- amorphous InGaZnO4 of low density (5.24 g/cm³), O atom (bonded to 1 In and 2 Ga; 2.98 Å from the defect) at an O vacancy (charge 0; the missing O was bonded to 2 Ga and 1 Zn; nearest metals Ga at 1.4 Å, Ga at 1.6 Å, Zn at 2.2 Å, Ga at 3.3 Å and In at 3.3 Å): DFT-r2SCAN (remark: not checked against measurements; a learned potential made the glass; with the core hole its sign may differ) initial-state O 1s binding-energy shift (relative to its element's mean in the defect-free film) -0.24 eV, initial-state O 1s binding-energy shift (relative to the same atom without the defect) -0.20 eV
- amorphous In-Ga-Zn oxide (In:Ga:Zn = 2:1:1), O atom (bonded to 1 Ga and 3 Zn; 3.44 Å from the defect) at interstitial H (charge -1; as a hydroxyl; nearest metals Ga at 2.4 Å, In at 2.7 Å, In at 2.9 Å, Zn at 2.9 Å and In at 3.1 Å): DFT-r2SCAN (remark: not checked against measurements; a learned potential made the glass; the structure isn't a minimum in HSE06; it may ionize in a larger cell; metals trap two of the electrons, and in HSE06 such forms are almost never as stable as charge +1; includes a lasting rearrangement of the glass; without the cell's charged background, about 0.2 eV higher per unit of positive charge; with the core hole its sign may differ) initial-state O 1s binding-energy shift (relative to its element's mean in the defect-free film) 0.26 eV, initial-state O 1s binding-energy shift (relative to the same atom without the defect) -0.23 eV
- amorphous InGaZnO_x (In/Ga/Zn molar ratio 3/1/2), O atom (bonded to 2 In and 1 Zn; 3.06 Å from the defect) at interstitial H (charge -1; as a hydroxyl; nearest metals Ga at 2.5 Å, In at 2.8 Å, Zn at 2.8 Å, Zn at 3.2 Å and Ga at 3.3 Å): DFT-r2SCAN (remark: not checked against measurements; a learned potential made the glass; it may ionize in a larger cell; metals trap two of the electrons, and in HSE06 such forms are almost never as stable as charge +1; without the cell's charged background, about 0.2 eV higher per unit of positive charge; with the core hole its sign may differ) initial-state O 1s binding-energy shift (relative to its element's mean in the defect-free film) -0.74 eV, initial-state O 1s binding-energy shift (relative to the same atom without the defect) -0.03 eV
- amorphous Ga-Zn oxide (Ga:Zn = 2:1), O atom (bonded to 3 Ga; 1.81 Å from the defect) at interstitial H (charge +1; as a hydroxyl; nearest metals Ga at 2.4 Å, Zn at 2.5 Å, Ga at 2.7 Å, Ga at 2.8 Å and Zn at 2.8 Å): DFT-r2SCAN (remark: not checked against measurements; a learned potential made the glass; without the cell's charged background, about 0.2 eV higher per unit of positive charge; with the core hole its sign may differ) initial-state O 1s binding-energy shift (relative to its element's mean in the defect-free film) 0.64 eV, initial-state O 1s binding-energy shift (relative to the same atom without the defect) 0.54 eV
- amorphous Ga2O3, O atom (bonded to 3 Ga; to 2 Ga without the defect; 3.66 Å from the defect) at interstitial H (charge -1; as a hydroxyl; nearest metals Ga at 2.6 Å, Ga at 2.6 Å, Ga at 2.8 Å, Ga at 2.9 Å and Ga at 3.1 Å): DFT-r2SCAN (remark: not checked against measurements; a learned potential made the glass; metals trap two of the electrons, and in HSE06 such forms are almost never as stable as charge +1; includes a lasting rearrangement of the glass; without the cell's charged background, about 0.2 eV higher per unit of positive charge; with the core hole its sign may differ) initial-state O 1s binding-energy shift (relative to its element's mean in the defect-free film) -0.53 eV, initial-state O 1s binding-energy shift (relative to the same atom without the defect) 0.00 eV
- amorphous InGaZnO_x (In/Ga/Zn molar ratio 4/2/3), O atom (bonded to 1 In and 3 Zn; 3.71 Å from the defect) at interstitial H (charge -1; as a hydroxyl; nearest metals Zn at 2.3 Å, Zn at 2.3 Å, Zn at 2.5 Å, In at 2.7 Å and In at 3.1 Å): DFT-r2SCAN (remark: not checked against measurements; a learned potential made the glass; it may ionize in a larger cell; metals trap two of the electrons, and in HSE06 such forms are almost never as stable as charge +1; without the cell's charged background, about 0.2 eV higher per unit of positive charge; with the core hole its sign may differ) initial-state O 1s binding-energy shift (relative to its element's mean in the defect-free film) 0.15 eV, initial-state O 1s binding-energy shift (relative to the same atom without the defect) -0.17 eV
- amorphous InGaZnO_x (In/Ga/Zn molar ratio 1/3/6), O atom (bonded to 1 Ga and 3 Zn; 3.29 Å from the defect) at an O vacancy holding one H (charge +1; as H on metal; the missing O was bonded to 1 Ga and 3 Zn; nearest metals Zn at 1.7 Å, Zn at 1.9 Å, Zn at 2.2 Å, Ga at 2.9 Å and Zn at 2.9 Å): DFT-r2SCAN (remark: not checked against measurements; a learned potential made the glass; without the cell's charged background, about 0.2 eV higher per unit of positive charge; with the core hole its sign may differ) initial-state O 1s binding-energy shift (relative to its element's mean in the defect-free film) 0.29 eV, initial-state O 1s binding-energy shift (relative to the same atom without the defect) 0.15 eV
- amorphous InGaZnO_x (In/Ga/Zn molar ratio 5/1/6), O atom (bonded to 2 In, 1 Ga and 1 Zn; 2.70 Å from the defect) at an O vacancy holding two H (charge 0; as two H on metals; the missing O was bonded to 3 In; nearest metals In at 2.0 Å, In at 2.4 Å, In at 2.5 Å, In at 2.6 Å and In at 3.1 Å): DFT-r2SCAN (remark: not checked against measurements; a learned potential made the glass; includes a lasting rearrangement of the glass; with the core hole its sign may differ) initial-state O 1s binding-energy shift (relative to its element's mean in the defect-free film) 0.63 eV, initial-state O 1s binding-energy shift (relative to the same atom without the defect) -0.01 eV